Calculated properties

Q: What does r2SCAN give for C substituting for Si at the coincidence interface of B20 CoSi(001) with bcc Ta(110) (substituting for Si on the interface plane, one solute atom per 1.15 nm², matched at 6:15 surface cells, rotated by 1°, Ta strained by 2.7% and -3.2%) (remark: not checked against measurements; an idealized interface, with no sites tried inside the Ta; r2SCAN probably overstates its magnetism; a lower structure may exist; a lower, rearranged form isn't counted; may not be fully relaxed; the host has moments that may be an artifact; the interface was relaxed in a higher electronic state; the solute relaxes over 1 Å off that site)?
A: The energy change on moving the solute from a substitutional site in bulk CoSi to the segregation site is -2.35 eV.

Task: estimate the PBEsol result for Cu replacing Si at the commensurate interface of B20 CoSi(001) with O-terminated α-quartz SiO2(0001) (areal solute density 1/1.54 nm⁻², commensurate 8:7 surface cells, θ = 0°, ε(SiO2) = 2.9%, 1.8%) (remark: not checked against measurements; an idealized interface, with no sites tried inside the SiO2; the partner has distorted; the host has moments that may be an artifact; the interface was relaxed in a higher electronic state).
Answer: min E_seg vs. substitutional solute in bulk CoSi (E_seg < 0: segregation favored) -0.78 eV

Task: estimate the r2SCAN+rVV10 result for As substituting for Si at the coincidence interface of B20 CoSi(001) with two sheets of graphene (substitutional solute, most open Si site, 0.77 nm² of interface per solute atom, 4:15 commensurate surface cells, in-plane rotation 15°, graphene strained 0.8% and -3%) (remark: not checked against measurements; an idealized interface, with no sites tried inside the graphene; r2SCAN probably overstates its magnetism; may not be fully relaxed; the host has moments that may be an artifact; the interface was relaxed in a higher electronic state).
Answer: energy change on moving the solute from a substitutional site in bulk CoSi to the segregation site -1.59 eV

Task: estimate the r2SCAN result for substitutional Cl (for Co) at the B20-CoSi/Ru (001)/(0001) coincidence interface (solute on the most open Co site, 0.96 nm² per solute atom, 5:15 surface-cell match, 11.6° rotation, Ru strain 2.5% and -1.4%) (remark: not checked against measurements; an idealized interface, with no sites tried inside the Ru; r2SCAN probably overstates its magnetism; may not be fully relaxed; the host has moments that may be an artifact; the interface was relaxed in a higher electronic state; the solute relaxes over 1 Å off that site).
Answer: energy change on moving the solute from a substitutional site in bulk CoSi to the segregation site -2.93 eV